Calculated properties

HSE06 on r2SCAN geometries gives a Zn atom (neighbours O at 1.98, 1.99 and 2.00 Å; H at 1.60 Å; nearest metal Zn at 2.75 Å; 1.6 Å from the defect) at an O vacancy holding one H (charge -1; as H on metal; the missing O was bonded to 1 Ga and 3 Zn; nearest metals Zn at 1.8 Å, Zn at 1.9 Å, Zn at 2.0 Å, Ga at 3.0 Å and In at 3.3 Å) in amorphous InGaZnO$_4$ (remark: such values missed their lab check; a learned potential made the glass; it may ionize in a larger cell; metals trap two of the electrons, and in HSE06 such forms are almost never as stable as charge +1) a quadrupole coupling C_Q of ⁶⁷Zn of -20.0 MHz and a field-gradient asymmetry η of 0.35.